Calculated properties

* free-standing (0001) La2O3 slab (hexagonal, P-3m1) comprising 4 cation layers, hkl for a 3.9 × 3.9 × 6.1 Å cell, 2×2 in-plane cell, +5 HF per face per 53 Å²: r2SCAN+rVV10 (remark: not checked against measurements; the film left that phase as it relaxed, and what it became depends on the search; the phase may yet survive in DFT) cation-plane spacing d(1–2), numbered from the outermost plane, mean of top and bottom 3.649 Å, cation-plane spacing d(2–3), numbered from the outermost plane, mean of top and bottom 3.136 Å
* free-standing (100) slab of tetragonal (P42/nmc) Hf0.5Zr0.5O2 with 8 cation layers, hkl relative to a 3.6 Å × 3.6 Å × 5.2 Å cell, alternating Hf and Zr cation planes, each surface covered with 1 H2O per 37 Å² cell: r2SCAN+rVV10 (remark: not checked against measurements; it may have no barrier to the lower form; only metastable) cation-plane spacing d(1–2), numbered from the outermost plane, mean of top and bottom 1.437 Å, cation-plane spacing d(2–3), numbered from the outermost plane, mean of top and bottom 2.056 Å, cation-plane spacing d(3–4), numbered from the outermost plane, mean of top and bottom 1.629 Å, cation-plane spacing d(4–5), numbered from the outermost plane, mean of top and bottom 1.943 Å
* substrate-free cubic CeO2 film (Fm-3m fluorite phase, (111) orientation, 5 cation layers), clean slab with optimized in-plane lattice vectors, areas as cleaved: r2SCAN+rVV10 (remark: not checked against measurements) cation-plane spacing d(1–2), numbered from the outermost plane, mean of top and bottom 3.172 Å, cation-plane spacing d(2–3), numbered from the outermost plane, mean of top and bottom 3.193 Å
* (001)-cut slab of alpha-PbO2-type GeO2 (Pbcn) with 6 cationic layers and vacuum on both sides, hkl for a 4.3 × 5.3 × 4.8 Å cell, 2×1 in-plane cell, +2 H2O per face per 46 Å²: r2SCAN+rVV10 (remark: not checked against measurements) cation-plane spacing d(1–2), numbered from the outermost plane, mean of top and bottom 2.390 Å, cation-plane spacing d(2–3), numbered from the outermost plane, mean of top and bottom 2.392 Å, cation-plane spacing d(3–4), numbered from the outermost plane, mean of top and bottom 2.385 Å
* a free-standing (001) film of 10 cation layers cut from rutile (P42/mnm) SnO2, with 1 HF taken up on each face per 23 Å² cell: r2SCAN+rVV10 (remark: not checked against measurements; sensitive to the arrangement of H) interlayer separation Δz between cation planes 1 and 2 (plane 1 on the higher-vacuum-level side) 1.491 Å, interlayer separation Δz between cation planes 2 and 3 (plane 1 on the higher-vacuum-level side) 1.659 Å, interlayer separation Δz between cation planes 3 and 4 (plane 1 on the higher-vacuum-level side) 1.566 Å, interlayer separation Δz between cation planes 4 and 5 (plane 1 on the higher-vacuum-level side) 1.624 Å, interlayer separation Δz between cation planes 5 and 6 (plane 1 on the higher-vacuum-level side) 1.579 Å, interlayer separation Δz between cation planes 6 and 7 (plane 1 on the higher-vacuum-level side) 1.624 Å
* isolated (100)-oriented GaN film with 6 cation layers, taken from the body-centred tetragonal P42/mnm structure, hkl for a 5.5 × 5.5 × 3.2 Å cell, 2×1 in-plane cell, +4 H2O per face per 35 Å²: r2SCAN+rVV10 (remark: not checked against measurements) cation-plane spacing d(1–2), numbered from the outermost plane, mean of top and bottom 2.734 Å, cation-plane spacing d(2–3), numbered from the outermost plane, mean of top and bottom 2.713 Å, cation-plane spacing d(3–4), numbered from the outermost plane, mean of top and bottom 2.723 Å
* isolated (100)-oriented AlN film with 6 cation layers, taken from the body-centred tetragonal P42/mnm structure, hkl for a 5.3 × 5.3 × 3.1 Å cell, 2×1 in-plane cell, +3 H2O per face per 33 Å²: r2SCAN+rVV10 (remark: not checked against measurements) cation-plane spacing d(1–2), numbered from the outermost plane, mean of top and bottom 2.648 Å, cation-plane spacing d(2–3), numbered from the outermost plane, mean of top and bottom 2.629 Å, cation-plane spacing d(3–4), numbered from the outermost plane, mean of top and bottom 2.634 Å
* free-standing (100) slab of tetragonal (P42/nmc) ZrO2 with 8 cation layers, orientation given for a 3.6 × 3.6 × 5.2 Å bulk cell, each surface carrying 1 adsorbed NH3 per 37 Å²: r2SCAN+rVV10 (remark: not checked against measurements; it may have no barrier to the lower form; only metastable) cation-plane spacing d(1–2), numbered from the outermost plane, mean of top and bottom 1.429 Å, cation-plane spacing d(2–3), numbered from the outermost plane, mean of top and bottom 2.079 Å, cation-plane spacing d(3–4), numbered from the outermost plane, mean of top and bottom 1.623 Å, cation-plane spacing d(4–5), numbered from the outermost plane, mean of top and bottom 1.968 Å